DFT results

When Sb2TeSe2 (space group C2/m) is calculated with HSE06+D3(BJ), the calculated smallest direct gap is 0.324 eV.
We ran PET-OMat-S (machine-learned potential) on Nb2MoRu (space group P4/mmm) and found that its volume per atom is 16.5 Å³ per atom.
We ran DFT-r2SCAN on Mg8Cu5AuGe2 (space group C2/m) (at 2 GPa) and found that its lattice parameter along the a axis is 14.94 Å, its b-axis lattice constant is 4.445 Å, its lattice constant c is 7.721 Å, its mass density is 5.610 g/cc, its average nearest-neighbour interatomic distance is 2.687 Å and its distance from gold to the closest atom in its first coordination shell is 2.734 Å.
When Mn2CoS2O4 (space group Cm) (uniaxial strain ε = -1.6% along [010]) is calculated with HISS, the calculated band gap E_g is 0.00 eV.